Calculated properties

We ran r2SCAN on monoclinic intermetallic HfAg$_{5}$ (C2/m, monoclinic) and found that its C$_{44}$ is 60.2 GPa, its C$_{55}$ is 30.1 GPa, its C$_{66}$ is 68.1 GPa, its C$_{15}$ is 0.5 GPa, its C$_{25}$ is -6.5 GPa and its C$_{35}$ is 7.4 GPa.
We ran r2SCAN on trigonal MgVAsO$_{6}$ (P$\bar{3}$1c, trigonal) and found that its C$_{11}$ is 325 GPa, its C$_{12}$ is 156 GPa, its C$_{13}$ is 63.8 GPa, its C$_{33}$ is 182 GPa, its C$_{44}$ is 56.2 GPa and its C$_{15}$ is 6.0 GPa.
When monoclinic intermetallic ScZr$_{4}$Ru (C2/m, monoclinic) is calculated with r2SCAN, the C$_{44}$ is 51.8 GPa, the C$_{55}$ is 46.4 GPa, the C$_{66}$ is 44.5 GPa, the C$_{15}$ is 6.6 GPa, the C$_{25}$ is -1.7 GPa and the C$_{35}$ is -8.7 GPa.
We ran r2SCAN on orthorhombic intermetallic Sc$_{6}$MnZn$_{5}$ (Immm, orthorhombic) and found that its C$_{44}$ is 69.6 GPa, its C$_{55}$ is 21.8 GPa and its C$_{66}$ is 71.1 GPa.
We ran r2SCAN+rVV10 on orthorhombic barium gold indium sulfide (BaAu$_{2}$InS$_{4}$) (I222, orthorhombic) and found that its C$_{11}$ is 102 GPa, its C$_{12}$ is 42.4 GPa, its C$_{13}$ is 27.5 GPa, its C$_{22}$ is 69.1 GPa, its C$_{23}$ is 26.0 GPa and its C$_{33}$ is 56.8 GPa.
When Co2Fe3V(PO4)6 (P1) is calculated with r2SCAN+U, the C$_{11}$ is 197 GPa, the C$_{12}$ is 111 GPa, the C$_{13}$ is 104 GPa, the C$_{22}$ is 214 GPa, the C$_{23}$ is 110 GPa and the C$_{33}$ is 230 GPa.
We ran r2SCAN on monoclinic Mg(ClO$_{4}$)$_{2}$ (magnesium perchlorate) (P2$_{1}$/c, monoclinic) and found that its C$_{46}$ is 5.1 GPa.
We ran r2SCAN+rVV10 on monoclinic La$_{4}$CTe$_{2}$S (P2/m, monoclinic) and found that its C$_{46}$ is 20.1 GPa.
We ran r2SCAN+rVV10 on monoclinic SbSe (C2/m, monoclinic) and found that its C$_{11}$ is 39.5 GPa, its C$_{12}$ is 17.5 GPa, its C$_{13}$ is 9.5 GPa, its C$_{22}$ is 82.1 GPa, its C$_{23}$ is 27.2 GPa and its C$_{33}$ is 29.0 GPa.
We ran r2SCAN on La8RuAg2C (P-1) and found that its C$_{44}$ is 14.6 GPa, its C$_{55}$ is 14.7 GPa, its C$_{66}$ is 13.9 GPa, its C$_{14}$ is -0.6 GPa, its C$_{15}$ is 0.8 GPa and its C$_{16}$ is 2.5 GPa.
When monoclinic silver copper fluoride (Ag$_{2}$Cu$_{3}$F$_{8}$) (C2/m, monoclinic) is calculated with r2SCAN, the C$_{11}$ is 48.3 GPa, the C$_{12}$ is 34.6 GPa, the C$_{13}$ is 43.0 GPa, the C$_{22}$ is 119 GPa, the C$_{23}$ is 42.4 GPa and the C$_{33}$ is 68.0 GPa.
When monoclinic CsMoP$_{2}$O$_{7}$ (P2$_{1}$/c, monoclinic) is calculated with r2SCAN+U, the C$_{46}$ is -0.9 GPa.
We ran r2SCAN+U on LaY3Ti4O12 (Pm) and found that its C$_{46}$ is 0.1 GPa.
We ran r2SCAN on orthorhombic intermetallic BaPd$_{2}$In$_{3}$ (Cmcm, orthorhombic) and found that its C$_{11}$ is 72.4 GPa, its C$_{12}$ is 60.2 GPa, its C$_{13}$ is 44.3 GPa, its C$_{22}$ is 113 GPa, its C$_{23}$ is 56.6 GPa and its C$_{33}$ is 111 GPa.
When monoclinic intermetallic Pd$_{5}$Au (C2/m, monoclinic) is calculated with r2SCAN, the C$_{11}$ is 259 GPa, the C$_{12}$ is 147 GPa, the C$_{13}$ is 130 GPa, the C$_{22}$ is 259 GPa, the C$_{23}$ is 131 GPa and the C$_{33}$ is 272 GPa.
When monoclinic ordered BeBr$_{1.5}$Cl$_{0.5}$ (Cm, monoclinic) is calculated with r2SCAN+rVV10, the C$_{11}$ is 17.5 GPa, the C$_{12}$ is 4.6 GPa, the C$_{13}$ is 4.8 GPa, the C$_{22}$ is 58.9 GPa, the C$_{23}$ is 4.9 GPa and the C$_{33}$ is 17.6 GPa.